AgHBr3 (P-1); r²SCAN+rVV10 shifted to the HSE06 gap; static refractive index n(0) 2.11; electronic dielectric constant 4.46; n at 589 nm 2.30; birefringence Δn at long wavelengths 0.627; birefringence Δn at 589 nm 0.953; threshold energy for direct absorption of 1 per micrometer 2.36 eV
BaPd2S3 (P41212); r²SCAN shifted to the HSE06 gap; static refractive index n(0) 2.74; electronic dielectric constant 7.48; n at 589 nm 3.16; birefringence Δn at long wavelengths 0.397; birefringence Δn at 589 nm 0.745; threshold energy for direct absorption of 1 per micrometer 2.26 eV
CeMgS3 (P21/m); r²SCAN shifted to the HSE06 gap; static refractive index n(0) 3.25; electronic dielectric constant 10.6; n at 589 nm 3.17; birefringence Δn at long wavelengths 0.472; birefringence Δn at 589 nm 0.481; threshold energy for direct absorption of 1 per micrometer 0.94 eV
Zn2Ti3O8 (P4332); r²SCAN shifted to the HSE06 gap; static refractive index n(0) 2.14; electronic dielectric constant 4.58; n at 589 nm 2.20; Abbe number (νd) 25; threshold energy for direct absorption of 1 per micrometer 4.46 eV; theoretical energy difference ΔE (absorption onset minus band gap) 0.04 eV